Computed values

With DFT-r2SCAN, we obtain for Mn₃Co₄Ga (No. 139) (remark: 31% if the elements aren't told apart) a relative area of the most exposed facet family in the Wulff construction of 20 %.
Calculations on BaLa₃Te₄ (No. 65) with r2SCAN+rVV10 (remark: 100% if the elements aren't told apart) yield a relative area of the most exposed facet family in the Wulff construction of 67 %.
With r2SCAN+rVV10, we obtain for Y₃SbTe₂ (No. 71) (remark: 92% if the elements aren't told apart) a relative area of the most exposed facet family in the Wulff construction of 58 %.
Calculations on CuNiPdO₄ (No. 91) with DFT-r2SCAN (remark: 59% if the elements aren't told apart) yield a relative area of the most exposed facet family in the Wulff construction of 40 %.
With r2SCAN+rVV10, we obtain for Y5InTe4 (I4/m) (remark: 83% if the elements aren't told apart) a relative area of the most exposed facet family in the Wulff construction of 49 %.
With DFT-r2SCAN, we obtain for Zr3ON (R-3) (remark: 56% if the elements aren't told apart) a relative area of the most exposed facet family in the Wulff construction of 35 %.
With DFT-r2SCAN, we obtain for NiRhAs₆ (No. 59) (remark: 56% if the elements aren't told apart) a relative area of the most exposed facet family in the Wulff construction of 21 %.
Calculations on Sc₂PtSi₃ (No. 69) with DFT-r2SCAN (remark: 68% if the elements aren't told apart) yield a relative area of the most exposed facet family in the Wulff construction of 58 %.
Calculations on Mo3Cr13 (Amm2) with DFT-r2SCAN (remark: 44% if the elements aren't told apart) yield a relative area of the most exposed facet family in the Wulff construction of 28 %.
Calculations on Ca₄YTe₅ (No. 139) with r2SCAN+rVV10 (remark: 100% if the elements aren't told apart) yield a relative area of the most exposed facet family in the Wulff construction of 66 %.
With DFT-r2SCAN, we obtain for LuThNi10 (Pmmm) (remark: 39% if the elements aren't told apart) a relative area of the most exposed facet family in the Wulff construction of 27 %.
With DFT-r2SCAN, we obtain for ordered Hf₀.₂₅Ti₀.₇₅Ru (No. 166) (remark: 42% if the elements aren't told apart) a relative area of the most exposed facet family in the Wulff construction of 23.3 %.
With DFT-r2SCAN, we obtain for Fe2CoAl (P4/nmm) (remark: 47% if the elements aren't told apart) a relative area of the most exposed facet family in the Wulff construction of 29 %.
With DFT-r2SCAN, we obtain for HfZr₅N₆ (No. 12) (remark: 100% if the elements aren't told apart) a relative area of the most exposed facet family in the Wulff construction of 67 %.
With r2SCAN+rVV10, we obtain for ZnBe₂Se₃ (No. 9) a relative area of the most exposed facet family in the Wulff construction of 33 % and a sphericity of the Wulff shape of 0.905.
Calculations on Tb₄P₃S (No. 139) with r2SCAN+rVV10 (remark: 100% if the elements aren't told apart) yield a relative area of the most exposed facet family in the Wulff construction of 67 %.
With r2SCAN+rVV10, we obtain for Dy₄InSe₃ (No. 139) (remark: 88% if the elements aren't told apart) a relative area of the most exposed facet family in the Wulff construction of 60 %.
With r2SCAN+rVV10, we obtain for Fe₃Co (No. 123) (remark: 36% if the elements aren't told apart) a relative area of the most exposed facet family in the Wulff construction of 24 %.
With r2SCAN+rVV10, we obtain for Ag₂CdSnTe₃S (No. 8) a relative area of the most exposed facet family in the Wulff construction of 27 %.
Calculations on NbV₅C₃ (No. 12) with DFT-r2SCAN (remark: 35% if the elements aren't told apart) yield a relative area of the most exposed facet family in the Wulff construction of 19 %.
Calculations on Ti₂AsTe₂ (No. 166) with DFT-r2SCAN yield a relative area of the most exposed facet family in the Wulff construction of 84 % and an elongation ratio of the Wulff shape of 1.
With DFT-r2SCAN, we obtain for Sc₅Hf₅Ge₆ (No. 38) (face: (2 1 1)) (remark: 37% if the elements aren't told apart) a relative area of the most exposed facet family in the Wulff construction of 28 %.
With r2SCAN+rVV10, we obtain for Cu2CdGeTeS3 (Cm) a relative area of the most exposed facet family in the Wulff construction of 19 %.
With DFT-r2SCAN, we obtain for YNiO₃ (No. 62) a relative area of the most exposed facet family in the Wulff construction of 39 %.